Calculated properties

Task: estimate the GAM result for CO2 (Cmce, orthorhombic) (remark: doubtful: it includes the strain energy of another functional's geometry).
Answer: energy relative to the R-3c phase -1.23 meV per atom

Task: estimate the M11 result for Cd3Zn3S2Se4 (P3m1, trigonal).
Answer: computed energy band gap 6.41 eV